HfO<sub>4</sub>Zr (Pc), N<sub>O</sub>-Y<sub>Zr</sub> complex, polar orthorhombic phase, Hf and Zr in alternate (001) planes, charge +1, spin 1/2, on the O site with 2 Hf and 1 Zr at a mean 2.11 Å, about C1 symmetry, nucleus: Zr with 7 O at 1.99 to 2.26 Å, 2.99 Å from the atom with the most spin / DFT-HSE06 (remark: the isotropic part is numerically unsure by about 3 MHz; the isotropic part lacks core polarization) / a<sub>iso</sub>(⁹¹Zr) -5.74 MHz
m-O<sub>2</sub>Zr, F<sub>O</sub>-Ga<sub>Zr</sub> complex, charge +1, spin 1/2, on the O site with 3 Zr at a mean 2.09 Å, about C1 symmetry, nucleus: Zr with 7 O at 2.03 to 2.30 Å, 2.3 Å from the atom with the most spin / PBEsol on HSE06 geometries (remark: a lower, rearranged state exists; the isotropic part is numerically unsure by about 3 MHz; the isotropic part lacks core polarization) / a<sub>iso</sub>(⁹¹Zr) 5.58 MHz
O<sub>4</sub>SiZr (I4<sub>1</sub>/amd), Al<sub>Si</sub>-V<sub>O</sub> complex, charge +2, spin 1/2, about C1 symmetry, nucleus: Zr with 8 O at 2.11 to 2.31 Å, 2.18 Å from the atom with the most spin / r2SCAN on HSE06 geometries (remark: the isotropic part is numerically unsure by about 3 MHz; the isotropic part lacks core polarization; in a test radical the isotropic part was over 25% off the all-electron value) / a<sub>iso</sub>(⁹¹Zr) 10.3 MHz
AlN, Hf<sub>Al</sub>-Zr<sub>Al</sub> complex, charge -1, spin 1/2, about Cs symmetry, nucleus: Zr with 5 N at 2.11 to 2.67 Å, part of the defect and with the most spin / r2SCAN on HSE06 geometries (remark: hardly checked against measurements for such a metal; much of the isotropic part may be the PAW potential's error; the isotropic part is numerically unsure by about 3 MHz; the orbital term is left out, and may be large; the isotropic part lacks core polarization; in a test radical the isotropic part was over 25% off the all-electron value) / a<sub>iso</sub>(⁹¹Zr) -14.5 MHz